Simulation summary

Formula  Symmetry  Case  observed  Functional  Result
UTaN2  P63/mmc  no spin  -  DFT-r2SCAN  volume per atom 12 Å3/atom
Ag2S  Cmcm  -  Ag2S (α, acanthite, P21/c): band gap = 0.9 eV (300 K, direct)  an optimally tuned hybrid with spin-orbit coupling  computed electronic band gap 1.8 eV
orthorhombic F3H4NOTi  Pma2  -  -  r2SCAN+rVV10  formation energy per atom -2.0 eV per atom
monoclinic Al3SbSe4  P21/m  -  -  DFT-r2SCAN  electronic part of the relative permittivity at the r²SCAN level 6.33